DFT results

r2SCAN predicts that Mg2HfPt3 (P-3m1) has a hull distance of 24 meV per atom. r2SCAN + SOC predicts that C14 TiMn2 has a magnetocrystalline anisotropy energy per unit volume of 0.38 MJ/m³ and a magnetic anisotropy energy (MAE) of 0.050 meV per magnetic atom. r2SCAN with HSE06 band edges gives a N atom occupying an O lattice site (N_O) in SrCa2O3 (P-3m1) (1b site (0, 0, 0.5), under growth conditions most favorable to the defect) an energy of formation for net charge +2 with the electron chemical potential at the VBM of -0.42 eV, an energy of formation for net charge 0 with the electron chemical potential at the VBM of 1.22 eV and an energy of formation for net charge -1 with the electron chemical potential at the VBM of 3.72 eV. r2SCAN predicts that Cu2CdSnSe2S2 (Fmm2) has a single-axis rms displacement u_rms (Cu, 0 K) of 0.055 Å, a single-axis rms displacement u_rms (Cd, 0 K) of 0.046 Å, a single-axis rms displacement u_rms (Sn, 0 K) of 0.039 Å, a single-axis rms displacement u_rms (Se, 0 K) of 0.044 Å and a single-axis rms displacement u_rms (S, 0 K) of 0.052 Å. r2SCAN + SOC gives Mn2Bi3 (R-3c) a bismuth orbital moment m_orb for S ∥ c of 0.041 μ_B and an orbital magnetic moment of bismuth with spins along the a axis of 0.027 μ_B. r2SCAN predicts that MgMo2O7 (P2_1/c) (T = 300 K) has a phonon thermal conductivity (κph) of 1.5 W/m-K, a lattice contribution to thermal conductivity in the isotopically pure limit of 1.5 W/m-K, a phonon thermal conductivity κph in grains of size 100 nm of 1.4 W/m-K, a thermal diffusivity of the lattice of 0.77 mm²/s and a heat-capacity-weighted relative anharmonic linewidth (% of phonon frequency) of 3.6. r2SCAN gives TaCuAl (Amm2) a number of electrons per f.u. not assigned to any atom of 0.10. r2SCAN+rVV10 predicts that Ag2TcBr4F2 (P-1) has an electron eff. mass (14° off the (100) normal) of 4.0 m_e, an electron effective mass along an axis tilted 14 degrees from [01−1] of 6.8 m_e and an electron effective mass along an axis tilted 2 degrees from [011] of 37 m_e. HSE06 + SOC predicts that conduction-band electrons in ordered BeSnAs0.5P1.5 (C2) has a maximum power factor per unit relaxation time (PF/τ) at 300 K of 8.5 ×10¹⁰ W/(m K² s), a maximum power factor per unit relaxation time (PF/τ) at 600 K of 33 ×10¹⁰ W/(m K² s) and a maximum power factor per unit relaxation time (PF/τ) at 900 K of 71 ×10¹⁰ W/(m K² s). r2SCAN + SOC predicts that Nb5Mn4Fe (P4/mmm) has a magnetocrystalline anisotropy energy per unit volume of 0.17 MJ/m³ and a magnetic anisotropy energy (MAE) of 0.16 meV per magnetic atom. r2SCAN+rVV10 gives TlHgCl3 (Pnma) a Hg-site Vzz of -31.4 ×10²¹ V/m², a η of the EFG at Hg of 0.32, a Hg quadrupolar coupling magnitude of 294 MHz and a position of the highest-frequency peak in the mercury NQR spectrum of 149 MHz. r2SCAN + SOC gives MnZrF6 (C2/m) a magnetocrystalline anisotropy energy per unit volume of 0.015 MJ/m³. r2SCAN gives a neutral vacant Au site (Va_Au) in HfRhPdAu (Pmmm) (Au-rich conditions) a formation energy of the unrelaxed defect of 1.95 eV. r2SCAN gives a-SiO2/largely crystalline HfO2 with a layer of (V,W)Ox, V:W = 50:50 (remark: a learned potential made the glass) a Vth shift of -0.227 V, a thickness gain of 4.048 Å and a (E − E_crystalline oxide) per cation of -0.025 eV. r2SCAN + SOC predicts that Sc2Co2Sn (Cmmm) has a scandium orbital moment m_orb for S ∥ c of -0.007 μ_B. r2SCAN gives La3IrAu (Pnma) an Ir-site Vzz of -14.9 ×10²¹ V/m², a η of the EFG at Ir of 0.09, an Ir quadrupolar coupling magnitude of 294 MHz, a position of the highest-frequency peak in the iridium NQR spectrum of 147 MHz, an Au-site Vzz of -20.6 ×10²¹ V/m² and a η of the EFG at Au of 0.59. r2SCAN+U predicts that SrEuSi2N4 (I-4) has a magnetic Curie temperature of 5.5 K, a magnetic ordering temperature in the mean-field approximation of 6.9 K, a Curie–Weiss temperature of 6.9 K, an energy width of the spin-wave spectrum of 0.80 meV, a magnon stiffness of 2.4 meV Å² and an exchange stiffness constant Aex of 0.06 pJ/m. r2SCAN predicts that AgP2O6 (Cmcm) (at 600 K) has a median mean free path of heat-carrying phonons of 2.6 nm, a thermal-conductivity-weighted median phonon group velocity of 3.0 km s⁻¹ and a median lifetime of heat-carrying phonons of 0.67 ps. r2SCAN+rVV10 gives HgIn2Te3Se (P1) a Hg-site Vzz of 3.89 ×10²¹ V/m², a η of the EFG at Hg of 0.25, a Hg quadrupolar coupling magnitude of 36.4 MHz and a position of the highest-frequency peak in the mercury NQR spectrum of 18.4 MHz. r2SCAN+rVV10 predicts that Ca3Cu2 (Cmc2_1) has a ħω of the lowest plasmon of 8.75 eV. r2SCAN gives CuMgO2 (I4_1/amd) a single-axis rms displacement u_rms (Cu, 0 K) of 0.040 Å, a single-axis rms displacement u_rms (Mg, 0 K) of 0.048 Å and a single-axis rms displacement u_rms (O, 0 K) of 0.055 Å. r2SCAN predicts that Pd8Sn (I4/mmm) has an energy width ΔE of the hyperbolic window of 0.00 eV. r2SCAN predicts that the 193Ir nuclear gamma resonance (NGR) spectrum of BiIrS (P2_1/c) has an electric quadrupole splitting at the iridium nucleus of -1.08 mm/s, an Ir-site Vzz of -6.56 ×10²¹ V/m² and a η of the EFG at Ir of 0.65. r2SCAN with HSE06 band edges predicts that a Cl atom occupying an O lattice site (Cl_O) in In4Sn3O12 (P1) (1a position (0.48, 0.63, 0.17), optimal growth conditions for forming this defect) (remark: further charges may be stable) has a formation energy (EF = Eg/2) of 0.28 eV.